With DFT-r2SCAN, we obtain for cubic ZrPtPdIn(110) (F-43m, cubic) (6.9 Å thick layer) a workfunction of 4.1 eV.

Calculations on the (100) surface of Cs2PbCl2At2 (I4/mmm) (14.1 Å film) with DFT-PBEsol yield an ionisation energy of 5.1 eV.

With DFT-HSE06, we obtain for tetragonal Mn3Fe3Ni4(110) (P4/mmm, tetragonal) (3.5 Å thick layer) a DOS within ~0.2 eV of EF of 0.247 states/eV per atom, a DOS spin polarization near EF of 14.89 % and a maximum local spin moment of 4.167 μB.

Calculations on orthorhombic Ga5PAs3Sb (Imm2, orthorhombic) with SevenNet-0 (machine-learned potential) yield a K0 of 57 GPa.

With DFT-r2SCAN, we obtain for a neutral vacant strontium site in rhombohedral SrPtAl2 (R-3m, rhombohedral) (32 atoms/cell) a DOS within ~0.4 eV of EF of 0.444 states/eV per atom.

With DFT-HSE06, we obtain for tetragonal Pt4AuCu(101) (P4/mmm, tetragonal) (10.7 Å thick layer) a DOS within ~0.2 eV of EF of 0.620 states/eV per atom.

With LDA (VWN), we obtain for TiMoMn4 (F-43m) a DOS within ~0.4 eV of EF of 1.462 states/eV per atom.

With DFT-r2SCAN, we obtain for a neutral vacant tellurium site (site 2 of 4) in tetragonal Cd2Hg5Te7 (I-4m2, tetragonal) (28 atoms/cell) an average outward displacement of the defect's nearest neighbors of -0.204 Å and a largest host-atom relaxation distance of 2.037 Å.

With PET-OMAD-S+D3(BJ) (machine-learned potential), we obtain for tetragonal Cs2SnBr2I2 (I4/mmm, tetragonal) a mean atomic volume of 42 A^3/atom.

With DFT-HSE06, we obtain for A15 Zr3Au a calculated energy gap of 0.0 eV. Experiment gives Zr3Au (Pm-3n) a band gap of 0 eV (a metal, no gap).

Calculations on tetragonal SrRuGe3(100) (I4mm, tetragonal) (13.3 Å thick layer) with N12 yield a DOS within ~0.2 eV of EF of 0.594 states/eV per atom.

With r²SCAN+rVV10, we obtain for cubic CdHg3S4 (Pm-3m, cubic) a mean atomic volume of 21 A^3/atom.